When MgGeO3 in C2/m is calculated with DFT (LDA) (remark: doubtful: it includes the strain energy of another functional's geometry), the ΔH_f is -2.3 eV/atom. As measured, MgGeO3 (phase not stated) has a formation enthalpy of -1208.3 kJ/mol (298 K). We ran DFT (PBEsol) on K3Mo2O7I in P63/mmc and found that its ΔH_f is -2.1 eV/atom. When Ge4SnSiN8 in Pm is calculated with r²SCAN+rVV10 (remark: doubtful: it includes the strain energy of another functional's geometry), the ΔH_f is -0.3 eV/atom. We ran DFT (PBEsol) on B2NP in R3m and found that its ΔH_f is -0.4 eV/atom. When VTaO4 in Pmma is calculated with DFT (PBEsol), the ΔH_f is -2.5 eV/atom. When Ta2Nb2C3 in R3m is calculated with DFT (r2SCAN) (remark: doubtful: it includes the strain energy of another functional's geometry), the ΔH_f is -0.7 eV/atom. When Zn3HgCd4Te8 in C2 is calculated with DFT (PBEsol), the ΔH_f is -0.3 eV/atom. When TiGeSi in F222 is calculated with DFT (LDA) (remark: doubtful: it includes the strain energy of another functional's geometry), the ΔH_f is -0.5 eV/atom. We ran DFT (PBEsol) on Mg3CaSe4 in Pm-3m and found that its ΔH_f is -1.4 eV/atom. When orthorhombic GeS in Pnma is calculated with vdW-DF (remark: doubtful: it includes the strain energy of another functional's geometry), the ΔH_f is -0.4 eV/atom. As measured, it has a formation enthalpy of -69 kJ/mol (298 K). When NbTiGe4 in F222 is calculated with DFT (PBE) (remark: doubtful: it includes the strain energy of another functional's geometry), the ΔH_f is -0.4 eV/atom. When Si6GeCSn4 in C2 is calculated with DFT (r2SCAN) (remark: doubtful: it includes the strain energy of another functional's geometry), the ΔH_f is 0.3 eV/atom. We ran DFT (PBE) on NiCO3 in R-3c (remark: not the ground state) and found that its ΔH_f is -1.1 eV/atom. In experiments on it, the formation enthalpy is -1.414 eV/atom (298 K). When ZrGe2 in Cmcm is calculated with DFT (PBE) (remark: doubtful: it includes the strain energy of another functional's geometry), the ΔH_f is -0.6 eV/atom. We ran PBE+D3(BJ) on C14 Mg2Ca (remark: doubtful: it includes the strain energy of another functional's geometry) and found that its ΔH_f is -0.1 eV/atom. Experimentally, it has a formation enthalpy of -9.7 kcal/mol, or -0.14 eV/atom (298 K). When Ti2ZrHfSi3Ge in Pm is calculated with SCAN (remark: doubtful: it includes the strain energy of another functional's geometry), the ΔH_f is -0.8 eV/atom. We ran RPBE on Sn2ZnMg3Si2O12 in R3 (remark: doubtful: it includes the strain energy of another functional's geometry) and found that its ΔH_f is -2.0 eV/atom. We ran DFT (PBEsol) on a sheet of WVSe4 and found that its ΔH_f is -0.6 eV/atom. When Sn2SiGeO8 in Pmmm is calculated with WC, the ΔH_f is -1.7 eV/atom. When VHfO4 in P-42_1m is calculated with DFT (PBEsol), the ΔH_f is -3.0 eV/atom. When AlGa5P6 in Cm is calculated with rSCAN (remark: doubtful: it includes the strain energy of another functional's geometry), the ΔH_f is -0.6 eV/atom. When Co3Ru2Si5 in P4/mmm is calculated with DFT (PBE) (remark: doubtful: it includes the strain energy of another functional's geometry), the ΔH_f is -0.4 eV/atom. When Sn3ZrLa2K2O12 in I4mm is calculated with SevenNet-0 (machine-learned potential), the ΔH_f is -2.4 eV/atom. We ran DFT (PBEsol) on CdMgSc6C2 in Fm-3m and found that its ΔH_f is -0.4 eV/atom.